Crystal; Functional; Ru-P distance (new bond, first product) [Å]; Mayer bond order of the new Ru-P bond in the first product; Hirshfeld atomic charge of ruthenium in product 1 [e]; H-C bond length in the second product (bond formed by the reaction) [Å]; Mayer bond index for the H-C bond formed in the second product
CpRu(CO)2(C2H5) + PH₃ gas-phase protolysis to Ru(C₂H₅)(PH₂)(CO)₂ + CpH; ωB97X-D3(BJ); 2.30; 1.18; 0.28; 1.11; 0.92